Simulation summary

Crystal  System  Theory  Remark  Result
Mo(110) (clean surface)  reaction [C5H13O2Si]* + Mo(CO)6 → [C5H13O2Si]Mo(CO)5* + CO at a full inhibitor layer of trimethoxy(propyl)silane (bound by Si(nPr)(OMe)3 → SiC5H13O2* + CH2O* + ½ H2; 2.0 per nm²), 1.54 nm² of surface per supercell  r2SCAN+rVV10  not checked against measurements  ΔE$_r$ for forming the adsorbed products from the non-interacting reactants -1.13 eV; energy of the separated products relative to the separated reactants 0.91 eV
CNC(CH2)NC* → CH2CNC* + CN* on Ru(0001) with 3.9 CN/nm² preadsorbed  1.02 nm² cell  optB88-vdW//rev-vdW-DF2  not checked against measurements; the layer rearranges into a higher form than its reference, and a lower one may exist  reaction energy E$_{rxn}$, non-interacting separate adsorbates 0.59 eV
reaction of surface-bound MoO$_2$(NH)Cl$_2$ with one hydrogen adatom that leaves MoO$_2$(NH)Cl and HCl adsorbed on the Mo/N-terminated (001) face of beta-phase Mo$_2$N  -  rev-vdW-DF2  this method puts whole depositions too far uphill; the program warned about an electronic state  reaction energy E$_{rxn}$, non-interacting separate adsorbates 0.79 eV
reaction CuI* → Cu* + I* on Al-terminated θ-CuAl2(001) precovered with 10.9 Al per nm²  slab area 1.46 × 10⁻¹⁴ cm² per cell  RPBE//rev-vdW-DF2  this method puts whole depositions too far uphill; an adsorbed state may be short-lived; it may split as it lands  reaction energy E$_{rxn}$, non-interacting separate adsorbates -0.20 eV
amorphous SiO2 of low density  reaction Si-O + HF → Si-F + H-O of one molecule with one Si-O bond, at one 1.62 Å bond picked for a low transition state, with the attacked Si bonded to 4 O, and the leaving O to 2 Si at an angle of 129° to the bond  rev-vdW-DF2 on r2SCAN+rVV10 geometries  the same calculation in r2SCAN+rVV10 missed its lab check on reaction energies; the glass is a bond-switching model; the attacked bond doesn't fully break  E(product) − E(empty glass) − E(free molecule) -0.04 eV
decomposition of adsorbed Al(acac) to adsorbed Al and adsorbed acac on the (111) surface of copper  acac: acetylacetonate  optB88-vdW//rev-vdW-DF2  this method puts whole depositions too far uphill  reaction energy E$_{rxn}$, non-interacting separate adsorbates 2.32 eV
elementary step *NiI → *Ni + *I on Ni(111)  -  rev-vdW-DF2  this method puts whole depositions too far uphill  reaction energy E$_{rxn}$, non-interacting separate adsorbates 0.05 eV